Computed values

non-defective Al-O bond near the Al2O3-on-Si(001) interface, 1.8 Å into the amorphous Al2O3 from interface 1, the upper (001) face of Si against Al2O3, total charge 0, reaction: Al-O + H2O → Al-OH + H-O / r²SCAN+rVV10 (remark: one path at one site in one model; an end point may not be fully relaxed; more than one step, with one saddle converged; not checked against measurements) / energy of the transition state with respect to the neutral site plus free H2O 0.19 eV